Calculated properties

When Ra3Bi2MgO9 (P-3m1) is calculated with r2SCAN meta-GGA, the Ra-6d N(E$_F$) per eV per Ra atom is 0.002, the Bi-6s N(E$_F$) per eV per Bi atom is 0.00, the Bi-6p N(E$_F$) per eV per Bi atom is 0.001 and the O-2p N(E$_F$) per eV per O atom is 0.060. We ran HSE06 hybrid DFT on YScBrCl2 (C2/m) and found that its computed energy gap is 1.14 eV. When Ba$_3$Ag$_4$Al$_7$ (C2/m, #12) is calculated with r2SCAN meta-GGA, the volume is 24.7 Å³/atom. We ran r2SCAN meta-GGA on Ca$_2$IrZn$_3$Ge$_4$ (P-4m2, #115) and found that its density of states at the Fermi level with spin-orbit coupling is 0.38 per eV per atom. When dimolybdenum nitride (Mo$_2$N) (I4$_1$/amd, #141) is calculated with r2SCAN meta-GGA, the 4d orbital population per Mo atom (occupied states) is 4.9, the occupied Mo 4d band centre relative to E$_F$ is -3.42 eV, the 2p orbital population per N atom (occupied states) is 4.0 and the occupied N 2p band centre relative to E$_F$ is -6.79 eV. When NaGd3Ti2Sb2O14 (C2/m) is calculated with r2SCAN meta-GGA, the conduction-band effective mass 15° off the bc-plane normal is 1.9 m_e, the effective electron mass in the b direction is 2.2 m_e and the electron m* at 15° relative to the c axis is 2.9 m_e. We ran r2SCAN meta-GGA on CoPdAu (P4/nmm, #129) and found that its D(E$_F$) is 0.70 per eV per atom. We ran r2SCAN meta-GGA on ScZr2AgN (P4/mmm, no. 123) and found that its bare conduction-electron plasma energy E$_p$ is 3.40 eV, its lowest bare plasma energy over all polarisations is 2.68 eV, its lowest-energy plasmon is 13.03 eV, its percentage of solar radiation absorbed by an opaque slab is 50 %, its VLT (10 nm film) is 24 % and its bandwidth of hyperbolic dispersion is 0.00 eV. We ran r2SCAN meta-GGA on CaCeReH$_6$ (F-43m, #216) and found that its 1s orbital population per H atom (occupied states) is 1.2 and its centroid of the occupied H 1s PDOS (E$_{VBM}$ = 0) is -4.87 eV. We ran r²SCAN+rVV10 on La$_2$YAs$_2$ (P4/mbm, #127) and found that its Bader volume averaged over La sites is 24.0 Å³, its Bader volume averaged over Y sites is 24.7 Å³ and its Bader volume averaged over As sites is 31.4 Å³. When Sc4HfZr3N8 (R-3m) is calculated with r2SCAN meta-GGA, the imaginary part of the dielectric constant due to interband transitions at 3 eV is 2.1 and the imaginary part of the dielectric constant due to interband transitions at 5 eV is 5.3. When Sc$_2$Ni$_2$Be (C2/c, #15) is calculated with r2SCAN meta-GGA, the D(E$_F$) is 0.72 per eV per atom. When Na$_2$LiY$_3$Se$_6$ (C2/m, #12) is calculated with r²SCAN+rVV10, the m*$_{DOS}$ (electrons) is 1.3 m_e, the conduction band effective density of states N$_c$ at 300 K is 3.7e+19 cm⁻³, the energy separation to the next conduction band is 0.43 eV, the hole effective mass m$_h$* is 0.94 m_e, the density of states effective mass of holes is 2.0 m_e and the effective DOS N$_v$ (T = 300 K) is 7.2e+19 cm⁻³. We ran r2SCAN meta-GGA on Yb$_2$In (Pnma, #62) and found that its stiffness matrix element C$_{11}$ is 49.7 GPa, its stiffness matrix element C$_{12}$ is 24.2 GPa, its stiffness matrix element C$_{13}$ is 14.3 GPa, its stiffness matrix element C$_{22}$ is 76.0 GPa, its stiffness matrix element C$_{23}$ is 30.0 GPa and its stiffness matrix element C$_{33}$ is 70.3 GPa. When Ge$_5$F$_{12}$ (P2$_1$/c, #14) is calculated with r²SCAN+rVV10, the stiffness matrix element C$_{11}$ is 46.9 GPa, the stiffness matrix element C$_{12}$ is 11.8 GPa, the stiffness matrix element C$_{13}$ is 9.6 GPa, the stiffness matrix element C$_{22}$ is 44.7 GPa, the stiffness matrix element C$_{23}$ is 9.5 GPa and the stiffness matrix element C$_{33}$ is 31.7 GPa. We ran r²SCAN+rVV10 on RbPb$_3$Cl$_7$ (C2/m, #12) and found that its formation energy per atom is -1.57 eV/atom. When ScMgPtGa (F-43m) is calculated with r2SCAN meta-GGA, the 4p orbital population per Ga atom (occupied states) is 2.8 and the occupied Ga 4p band centre relative to E$_F$ is -2.85 eV. We ran r²SCAN+U on ZnMn2O4 (I41/a) and found that its m$_h$* (ab plane) is 1.8 m_e and its effective hole mass along the crystallographic c axis is 9.4 m_e. When silver vanadium phosphorus oxide (Ag$_2$VO$_2$(PO$_4$)) (C2/m, #12) is calculated with GW (G₀W₀@r²SCAN), the computed energy gap is 3.68 eV. We ran r²SCAN+U on Cr3(PO4)2 (P-1) and found that its E_above_hull is 40 meV/atom and its theoretical density is 3.71 g/cc. We ran GW (G₀W₀@r²SCAN) on chernovite (yttrium arsenate) and found that its computed direct band gap is 7.19 eV, its renormalisation factor Z at the valence-band maximum is 0.78, its CBM quasiparticle weight Z is 0.84, its bandgap calculated with spin–orbit coupling (SOC) is 7.19 eV and its computed lowest direct bandgap including spin-orbit interaction is 7.19 eV. We ran r²SCAN shifted to the HSE06 gap on FrAuH$_3$ (I4/mmm, #139) and found that its ordinary refractive index at 589 nm is 2.14 and its refractive index n$_c$ at 589 nm is 2.01. We ran r²SCAN+rVV10 on ordered Mg$_{0.25}$Hg$_{0.5}$Cd$_{0.25}$Se (I-42m, #121) and found that its ratio of bulk to shear moduli (K/G) is 3.78, its compressional wave velocity is 3.35 km/s, its transverse wave speed c$_T$ is 1.48 km/s, its average speed of sound is 1.67 km/s, its Debye characteristic temperature is 164 K and its κ$_{ph}$,min is 0.38 W/m·K. We ran r²SCAN+rVV10 on (H3O)Ga(H5O2)F5·2H2O (Pc) and found that its electron effective mass is 0.56 m_e.